Computed values

When ordered SnS0.5Se0.5 (space group Pmn21) ((010) plane strained biaxially by -1%) is calculated with LDA, the strain-induced change in total energy is 1.484 meV atom⁻¹ and the average in-plane stress (tensile positive) is -1.006 GPa. We ran GGA-PBEsol on a free-standing 2D crystal of ordered HfSe0.75S1.25 (isotropic in-plane strain of +1.2%) and found that its strain-induced change in total energy is 2.521 meV atom⁻¹ and its average in-plane stress σ2D (+ tensile, − compressive) is 1.082 N/m. We ran r²SCAN on VTa3O8 (space group P2/m) ((001) plane strained biaxially by +1%) (remark: doubtful) and found that its strain-induced change in total energy is 1.460 meV atom⁻¹ and its average in-plane stress (tensile positive) is 2.153 GPa. We ran PET-OMat-S (machine-learned potential) on MgO ((111) plane strained biaxially by -0.8%) and found that its strain-induced change in total energy is 1.502 meV atom⁻¹ and its average in-plane stress (tensile positive) is -3.131 GPa.